compound & space group & method & result \\
\hline
hexagonal Fe₃Nb₂Zr₁₄ & P6/mmm & r2SCAN meta-GGA & calculated VBM–CBM gap 0.00 eV \\
Ba2TiPoO6 & R3m & HSE06 hybrid DFT & E_f -2.47 eV/atom \\
monoclinic CuNi₂O₃ & C2/c & r2SCAN+U & magnetic moment 0.00 μB per atom \\
cubic AsCaIr & P2₁3 & r2SCAN meta-GGA & E_f -0.85 eV/atom \\